* NaLi7O4 (space group Cm): SevenNet-0 (machine-learned potential) formation energy per atom -1.7 eV per atom
* TiVO$_{4}$ (space group Cmmm, No. 65), +0.5% axial strain in the [001] direction: DFT-PBE N(E) within ~0.2 eV of E$_{F}$ 0.482 states/eV per atom, spin polarization near the Fermi level 99.92 %, maximum site-projected spin moment 1.088 Bohr magnetons
* FeVO4 (space group Cmcm): DFT (r2SCAN) (remark: not the ground state) net spin moment 0.8 Bohr magnetons per atom
* Pb$_{3}$Si$_{3}$N$_{8}$ (space group R3, No. 146), fixed Ge$_{3}$Si$_{3}$N$_{8}$ cell: HSE06@PBE computed band-gap energy 2.2 eV
* MgBNi3 (space group Pm-3m), on the lattice of MgCNi3: DFT-PBE N(E) within ~0.2 eV of E$_{F}$ 0.740 states/eV per atom, maximum site-projected spin moment 0.000 Bohr magnetons, Drude plasma energy ħω_p averaged over directions 3.984 eV, bulk resistivity × MFP, directional mean 9.287 10⁻¹⁶ Ω m²
* Ti$_{2}$Pt$_{2}$GeSi (space group P$\bar{4}$m2, No. 115): DFT (LDA) formation energy per atom -1.0 eV per atom
* In$_{2}$AlSb$_{3}$ (space group I$\bar{4}$m2, No. 119): PBE+D3 Hill shear modulus 23.14 GPa, Hill-averaged Young's modulus 59.27 GPa, C11 81.28 GPa, C12 20.02 GPa, C13 34.40 GPa, C33 64.99 GPa
* ordered Al$_{0.5}$Ga$_{1.5}$O$_{3}$ (space group Cm, No. 8): DFT-PBEsol formation energy per atom -2.3 eV per atom